First-principles data

Within r2SCAN meta-GGA, LiNiPt2O6 (space group No. 12) is found to have a ΔH_f of -0.97 eV/atom.
Cs2Pd2Hg (space group No. 166) was studied in r2SCAN+rVV10 (remark: the magnetic order is undecided), where its largest site-resolved magnetic moment equals 0.01 μ_B, its net magnetization equals 0.02 T and its abs(P(E_F)) equals 8 %.
Y4Ge3 (space group No. 220) (compare: mixture) was studied in DFT-LDA, where its volume in the local-density approximation equals 23.13 Å3/atom and its E_form calculated within the LDA equals -0.962 eV/atom.
Within r2SCAN, Reuss's bound at 300 K, ScNbC2 (space group No. 166) is found to have a bulk modulus (Reuss bound) at room temperature calculated with r²SCAN of 225.9 GPa.
Within r2SCAN meta-GGA, YIn2Pb (space group No. 123) is found to have a bulk modulus K of 58 GPa.
Within r2SCAN+rVV10, ZrCoIn (space group No. 51) is found to have a modulus of elasticity in shear of 62 GPa and an E of 158 GPa.
Cu20O8(AsO4)7(PO4) (space group No. 1) was studied in r2SCAN+U, where its ΔH_f equals -1.14 eV/atom.
Within the study of a defect (r2SCAN+rVV10, against HSE06's band edges), a Li interstitial in In7Te10 (space group No. 155) is found to have a mid-gap defect formation energy in the most favourable chemical-potential limit of 0.13 eV and a ΔE_f of the interstitial (E_F at mid-gap, μ of the pure element) of -1.65 eV.